DFT results

Calculations on single Fe atom on freestanding 1T-TiS2 monolayer with one S vacancy in the top S layer with HSE06+rVV10 on r2SCAN+rVV10 geometries (remark: the same calculation in r2SCAN+rVV10 missed its lab check) yield a binding energy (at its deepest site, against the free atom, positive if bound) of 2.92 eV, an energy relative to the free atom (at the transition state for passing through) of -1.78 eV, an energy relative to an adatom on the pristine sheet (at its deepest site) of 0.44 eV and an energy relative to an adatom on the pristine sheet (at the transition state for passing through) of 1.58 eV.

With r2SCAN+rVV10, we obtain for one V adatom on free-standing monolayer h-BN with a four-atom hole (one N and its three neighbours) whose 6 rim atoms are replaced by O (remark: this method missed its lab check) a binding energy (at its deepest site, against the free atom, positive if bound) of 0.80 eV, an energy relative to the free atom (at the transition state for passing through) of -0.64 eV, an energy relative to bulk V (at its deepest site) of 4.12 eV, an energy relative to bulk V (at the transition state for passing through) of 4.27 eV, an energy relative to an adatom on the pristine sheet (at its deepest site) of -0.13 eV and an energy relative to an adatom on the pristine sheet (at the transition state for passing through) of 0.02 eV.

With rev-vdW-DF2 on r2SCAN+rVV10 geometries, we obtain for one Na atom on a free-standing octahedral (1T) HfS2 monolayer missing one S atom from the upper face and a nearest S atom from the lower face (remark: the same calculation in r2SCAN+rVV10 missed its lab check) a binding energy (at its deepest site, against the free atom, positive if bound) of 2.03 eV, an energy relative to the free atom (at the transition state for passing through) of 0.28 eV, an energy relative to an adatom on the pristine sheet (at its deepest site) of 0.24 eV and an energy relative to an adatom on the pristine sheet (at the transition state for passing through) of 2.54 eV.

Calculations on one platinum atom on an unsupported, defect-free monolayer of 1T-HfS2 with r2SCAN+rVV10 (remark: this method missed its lab check) yield a binding energy (at its deepest site, against the free atom, positive if bound) of 4.63 eV and an energy relative to bulk Pt (at its deepest site) of 1.48 eV.

Calculations on single V atom on free-standing ML 1H-WSe2 with one empty Se column with RPBE on r2SCAN+rVV10 geometries (remark: the same calculation in r2SCAN+rVV10 missed its lab check) yield a binding energy (at its deepest site, against the free atom, positive if bound) of 3.06 eV, an energy relative to the free atom (at the transition state for passing through) of -1.09 eV, an energy relative to an adatom on the pristine sheet (at its deepest site) of -1.90 eV and an energy relative to an adatom on the pristine sheet (at the transition state for passing through) of 0.07 eV.

With HSE06+rVV10 on r2SCAN+rVV10 geometries, we obtain for one Ta atom on a free-standing octahedral (1T) PtSe2 monolayer missing one Se atom from the upper face and a nearest Se atom from the lower face (remark: the same calculation in r2SCAN+rVV10 missed its lab check; may not be converged; a lower state that displaces an atom of the sheet isn't counted) a binding energy (at its deepest site, against the free atom, positive if bound) of 8.26 eV.

With RPBE on r2SCAN+rVV10 geometries, we obtain for Nb single atom + 2 V_S (adjacent, both top layer) in free-standing 1H-MoS2 monolayer (remark: the same calculation in r2SCAN+rVV10 missed its lab check) a binding energy (at its deepest site, against the free atom, positive if bound) of 5.54 eV, an energy relative to the free atom (at the transition state for passing through) of -2.04 eV, an energy relative to an adatom on the pristine sheet (at its deepest site) of -3.38 eV and an energy relative to an adatom on the pristine sheet (at the transition state for passing through) of 0.11 eV.

With r2SCAN+rVV10, we obtain for Co adatom on free-standing 1H-WS2 monolayer with a WS_6 vacancy, one W removed with all six nearest S (remark: this method missed its lab check; the empty opening is metastable) a binding energy (at its deepest site, against the free atom, positive if bound) of 5.97 eV, an energy relative to bulk Co (at its deepest site) of -1.08 eV and an energy relative to an adatom on the pristine sheet (at its deepest site) of -3.83 eV.

With rev-vdW-DF2 on r2SCAN+rVV10 geometries, we obtain for one Mn atom on free-standing pristine monolayer 1H-MoTe2 (remark: the same calculation in r2SCAN+rVV10 missed its lab check) a binding energy (at its deepest site, against the free atom, positive if bound) of 2.87 eV and an energy relative to the free atom (at the transition state for passing through) of 0.08 eV.

Calculations on one Sn atom on free-standing graphene with a N-substituted C monovacancy (3 N atoms replacing the rim atoms) with HSE06+rVV10 on r2SCAN+rVV10 geometries (remark: the same calculation in r2SCAN+rVV10 missed its lab check) yield a binding energy (at its deepest site, against the free atom, positive if bound) of 4.57 eV, an energy relative to the free atom (at the transition state for passing through) of 0.95 eV, an energy relative to an adatom on the pristine sheet (at its deepest site) of -4.12 eV and an energy relative to an adatom on the pristine sheet (at the transition state for passing through) of 1.41 eV.

Calculations on a single Cd atom on freestanding graphene with a double vacancy with RPBE on r2SCAN+rVV10 geometries (remark: the same calculation in r2SCAN+rVV10 missed its lab check) yield a binding energy (at its deepest site, against the free atom, positive if bound) of -0.55 eV, an energy relative to the free atom (at the transition state for passing through) of 1.94 eV, an energy relative to an adatom on the pristine sheet (at its deepest site) of 0.43 eV and an energy relative to an adatom on the pristine sheet (at the transition state for passing through) of 1.83 eV.

With r2SCAN+rVV10, we obtain for lone aluminum adatom on suspended monolayer 1H-MoSe2 with one Mo and three of its coordinating Se atoms missing, cut from the upper surface (remark: this method missed its lab check) a binding energy (at its deepest site, against the free atom, positive if bound) of 4.48 eV, an energy relative to the free atom (at the transition state for passing through) of -4.08 eV, an energy relative to bulk Al (at its deepest site) of -0.75 eV, an energy relative to bulk Al (at the transition state for passing through) of -0.35 eV, an energy relative to an adatom on the pristine sheet (at its deepest site) of -3.12 eV and an energy relative to an adatom on the pristine sheet (at the transition state for passing through) of -2.72 eV.

With RPBE on r2SCAN+rVV10 geometries, we obtain for single Cs atom on freestanding 1H-WS2 monolayer with one S vacancy in the top S layer (remark: the same calculation in r2SCAN+rVV10 missed its lab check) a binding energy (at its deepest site, against the free atom, positive if bound) of 2.02 eV, an energy relative to the free atom (at the transition state for passing through) of 11.67 eV, an energy relative to an adatom on the pristine sheet (at its deepest site) of -1.13 eV and an energy relative to an adatom on the pristine sheet (at the transition state for passing through) of 12.56 eV.

Calculations on single K atom on freestanding 1T-TiS2 monolayer with one S vacancy in the top S layer with r2SCAN+rVV10 (remark: this method missed its lab check) yield a binding energy (at its deepest site, against the free atom, positive if bound) of 3.40 eV, an energy relative to the free atom (at the transition state for passing through) of 1.42 eV, an energy relative to bulk K (at its deepest site) of -2.48 eV, an energy relative to bulk K (at the transition state for passing through) of 2.34 eV, an energy relative to an adatom on the pristine sheet (at its deepest site) of 0.05 eV and an energy relative to an adatom on the pristine sheet (at the transition state for passing through) of 4.87 eV.

With r2SCAN, we obtain for interstitial B paired with interstitial C in Cu (#225) (108-site cell, d(B–C) = 3.87 Å, 1 host neighbor in common, CN(B–Cu) = 6, CN(C–Cu) = 6) (remark: not checked against measurements; the lone B has another site of nearly the same energy) a binding energy (positive if they attract) of 0.135 eV.

Calculations on one Au atom on free-standing monolayer 1H-NbS2 with one S vacancy in the upper face with RPBE on rev-vdW-DF2 geometries (remark: the same calculation in r2SCAN+rVV10 missed its lab check) yield a binding energy (at its deepest site, against the free atom, positive if bound) of 2.54 eV, an energy relative to the free atom (at the transition state for passing through) of 0.55 eV, an energy relative to an adatom on the pristine sheet (at its deepest site) of -1.40 eV and an energy relative to an adatom on the pristine sheet (at the transition state for passing through) of 1.69 eV.

With RPBE on r2SCAN+rVV10 geometries, we obtain for one Mo atom on free-standing pristine monolayer 1H-WS2 (remark: the same calculation in r2SCAN+rVV10 missed its lab check; a lower state that displaces an atom of the sheet isn't counted) a binding energy (at its deepest site, against the free atom, positive if bound) of 0.31 eV.

With HSE06+rVV10 on r2SCAN+rVV10 geometries, we obtain for one Li atom on free-standing monolayer 1T-SnS2 with two S vacancies, one in each face and as close as they can be (remark: the same calculation in r2SCAN+rVV10 missed its lab check) a binding energy (at its deepest site, against the free atom, positive if bound) of 2.74 eV, an energy relative to the free atom (at the transition state for passing through) of -1.53 eV, an energy relative to an adatom on the pristine sheet (at its deepest site) of -0.10 eV and an energy relative to an adatom on the pristine sheet (at the transition state for passing through) of 1.11 eV.

With HSE06+rVV10 on r2SCAN+rVV10 geometries, we obtain for Mn adatom on free-standing single-layer 1T-PtSe2 with a V_Pt monovacancy (remark: the same calculation in r2SCAN+rVV10 missed its lab check; may not be converged; the atom pulls one of the sheet's from its place; a much deeper state that heals the lattice may be missing) a binding energy (at its deepest site, against the free atom, positive if bound) of 6.89 eV and an energy relative to an adatom on the pristine sheet (at its deepest site) of -5.14 eV.

Calculations on single Ga atom on freestanding 1H-WSe2 monolayer with one Se vacancy in the top Se layer with rev-vdW-DF2 on r2SCAN+rVV10 geometries (remark: the same calculation in r2SCAN+rVV10 missed its lab check) yield a binding energy (at its deepest site, against the free atom, positive if bound) of 1.87 eV, an energy relative to the free atom (at the transition state for passing through) of 2.05 eV, an energy relative to an adatom on the pristine sheet (at its deepest site) of -1.11 eV and an energy relative to an adatom on the pristine sheet (at the transition state for passing through) of 2.81 eV.

Calculations on one Cs atom on free-standing monolayer h-BN with a four-atom hole (one N and its three neighbours) whose 6 rim atoms are replaced by O with r2SCAN+rVV10 (remark: this method missed its lab check) yield a binding energy (at its deepest site, against the free atom, positive if bound) of 0.93 eV, an energy relative to the free atom (at the transition state for passing through) of 0.79 eV, an energy relative to bulk Cs (at its deepest site) of -0.15 eV, an energy relative to bulk Cs (at the transition state for passing through) of 1.57 eV, an energy relative to an adatom on the pristine sheet (at its deepest site) of -0.65 eV and an energy relative to an adatom on the pristine sheet (at the transition state for passing through) of 1.07 eV.

With rev-vdW-DF2 on r2SCAN+rVV10 geometries, we obtain for single iron atom on free-standing graphene with a divacancy whose 4 rim carbons each carry one H (remark: the same calculation in r2SCAN+rVV10 missed its lab check) a binding energy (at its deepest site, against the free atom, positive if bound) of 1.77 eV, an energy relative to the free atom (at the transition state for passing through) of -1.00 eV, an energy relative to an adatom on the pristine sheet (at its deepest site) of -1.22 eV and an energy relative to an adatom on the pristine sheet (at the transition state for passing through) of -0.46 eV.

Calculations on one Ru atom on free-standing monolayer 1T-HfS2 with one S vacancy in the upper face with r2SCAN+rVV10 (remark: this method missed its lab check; may not be converged) yield a binding energy (at its deepest site, against the free atom, positive if bound) of 5.50 eV, an energy relative to the free atom (at the transition state for passing through) of -3.50 eV, an energy relative to bulk Ru (at its deepest site) of 1.17 eV, an energy relative to bulk Ru (at the transition state for passing through) of 3.17 eV, an energy relative to an adatom on the pristine sheet (at its deepest site) of -0.97 eV and an energy relative to an adatom on the pristine sheet (at the transition state for passing through) of 1.03 eV.

Calculations on the Ti-O pair (Ti on Mo's site and interstitial O) in Mo (Im-3m) (108-site supercell, 1.94 Å apart, sharing 2 host neighbours, O beside 3 Mo) with r2SCAN (remark: not checked against measurements) yield a binding energy (positive if they attract) of 0.648 eV.